methyl-functionalized amorphous SiO2 (model of SiOCH) with 2.8 Si-CH3/nm² and 1.4 OH/nm², reaction O-H* + Ru(chd)(CO)3 → O-Ru(CO)3(chd·H)* (Ru(chd)(CO)3 = tricarbonyl(1,3-cyclohexadiene)ruthenium) at a full inhibitor layer of acetic acid (bound by AcOH + OH* → C2H3O2* + H2O; 0.7 per nm²), 1.45 nm² slab cell, gas phase at 10 Pa by transition-state theory on r²SCAN+rVV10 (remark: not checked against measurements; a higher saddle may lie on the way; an unconfirmed saddle; one patch of a glass that a learned potential made; the slab may have a lower form; with estimated vibrations) => log10 A (s⁻¹), reaction from the adsorbed state, 250 °C 11.5, decadic logarithm of the rate coefficient in s⁻¹ for reaction out of the adsorbed state at 250 °C -15.4